| Crystal | Space group | Method | V NQCC (absolute value) [MHz] | Position of the highest-frequency peak in the vanadium NQR spectrum [MHz] | Boron electric field gradient (Vzz) [×10²¹ V/m²] | EFG asymmetry parameter η at the B site | B NQCC (absolute value) [MHz] | Position of the highest-frequency peak in the boron NQR spectrum [MHz] |
|---|---|---|---|---|---|---|---|---|
| MgVBO4 | Cmcm | r2SCAN+U | 9.06 | 1.90 | -0.59 | 0.79 | 0.576 | 0.317 |